Computed values

a single Cu adatom on Cu(111) with a quarter monolayer of I by PBEsol (remark: the same calculation in r2SCAN+rVV10 missed its lab check on metal adatoms; the added element's arrangement is assumed) => adsorption energy from the free atom (negative if bound) -3.555 eV
single Ti atom adsorbed on Mo(100) by PBEsol (remark: the same calculation in r2SCAN+rVV10 missed its lab check on metal adatoms) => adsorption energy from the free atom (negative if bound) -6.519 eV
a single Rh adatom on one layer of pseudomorphic Rh on Ru(0001) by PBEsol (remark: the same calculation in r2SCAN+rVV10 missed its lab check on metal adatoms; the added element's arrangement is assumed) => adsorption energy from the free atom (negative if bound) -4.969 eV
single Cu adatom on the W_0.75In_0.25 top layer of W(110) by PBEsol (remark: the same calculation in r2SCAN+rVV10 missed its lab check on metal adatoms; the added element's arrangement is assumed) => adsorption energy from the free atom (negative if bound) -3.825 eV
a single Cu adatom on Ir(111) with a quarter monolayer of S by RPBE (remark: the same calculation in r2SCAN+rVV10 missed its lab check on metal adatoms; the added element's arrangement is assumed) => adsorption energy from the free atom (negative if bound) -2.330 eV
single O atom adsorbed on Al(111) by r2SCAN+rVV10 (remark: not checked against measurements) => adsorption energy from the free atom (negative if bound) -7.483 eV
single Mg adatom on Si(111), with one CH3 on each top Si atom by HSE06+D3(BJ)//r2SCAN+rVV10 (remark: the same calculation in r2SCAN+rVV10 missed its lab check on metal adatoms) => adsorption energy from the free atom (negative if bound) -0.216 eV
single Ru adatom on 1 ML pseudomorphic Nb/Ta(110) by r2SCAN+rVV10 (remark: this method missed its lab check on metal adatoms; the added element's arrangement is assumed) => adsorption energy from the free atom (negative if bound) -6.254 eV
single Ru adatom on the Co_0.75Ta_0.25 top layer of Co(0001) by r2SCAN+rVV10 (remark: this method missed its lab check on metal adatoms; the added element's arrangement is assumed) => adsorption energy from the free atom (negative if bound) -5.584 eV
isolated C adatom on the bare TiN(100) surface by r2SCAN+rVV10 (remark: not checked against measurements; the program warned about an electronic state) => adsorption energy from the free atom (negative if bound) -5.543 eV